DFT results

According to PBE, the FePd (11-20) surface in R-3m, No. 166 (6.8 Å film) has a work function of 4.42 eV.
According to LDA, a sheet of 1T-TiSe2 in P-3m1 (4 layers) has a work function of 5.62 eV.
According to rev-vdW-DF2, the NbSi₆Ta₂ (001) surface in C222, No. 21 (6.6 Å film) has a work function of 4.55 eV.
According to r²SCAN+rVV10, the AuYZn₄ (11-20) surface in P6/mmm, No. 191 (8.8 Å film) has a work function of 4.06 eV.